{"compound": "orthorhombic RbPbI2Br", "space_group": "#47", "system": "optimized at 1.5 GPa from an initial P21/m cell", "method": "r2SCAN meta-GGA", "enthalpy difference with respect to the Pmmm structure [meV atom⁻¹]": -0.050}
{"compound": "tetragonal LiSbS2", "space_group": "#141", "system": "at 4 GPa", "method": "GGA-PBEsol", "enthalpy difference with respect to the Pmmm structure [meV atom⁻¹]": -327.3}